Computed values

[GGA-PBE] cubic AlSb, -3% uniaxial deformation along [111]: E_strained − E_unstrained = 7.637 meV per atom, tension-positive uniaxial stress = -2.662 GPa
[r²SCAN] tetragonal Re₂AuNaO₈ in I4̄, under 6 GPa pressure: atomic volume = 12.5 Å3/atom
[GGA-PBEsol] GeBiSbS4 in I-4m2: formation enthalpy = -0.23 eV atom⁻¹
[MEAM (force field)] rhombohedral PtNi in R3̄m: E − E(P2) = 25.78 meV per atom
[PBE0] rhombohedral MgHgSeTe in R3m: calculated bandgap = 1.53 eV
[r²SCAN] Ca2MgH4Sb2O10 in P-1 (remark: doubtful: it includes the strain energy of another functional's geometry): formation enthalpy = -1.95 eV atom⁻¹
[GGA-PBE] tetragonal Al₃CuAg₃Pt in P4mm: formation enthalpy = -0.18 eV atom⁻¹
[LDA (VWN)+U] CoCl₂, ultrathin sheet, both in-plane lattice constants changed by +3.6%: net spin moment = 1.00 Bohr magnetons per atom